compound & space group & system & theory & d_min(In–In) [Å] & smallest separation between any indium atom and its nearest ruthenium neighbour [Å] & d_min(Ru–Ru) [Å] \\
\hline
Ru & P6₃/mmc, hexagonal & random distribution of In on the Ru sublattice, 3.1 per 100 lattice sites & GGA-PBEsol & 2.74 & 2.66 & 2.51 \\